[PBE0-D3(BJ)] gas-phase reaction ZnHF → ZnH + F: d_reactant(Zn-F), leaving ligand = 1.737 Å, total Wiberg-Mayer bond order to the leaving ligand = 0.30, relaxed bond force constant k_relaxed for the bond that dissociates = 399 N/m, total Bader charge of the departing ligand in the reactant complex = -0.72 e, electronic dissociation energy to unrelaxed fragments = 534 kJ/mol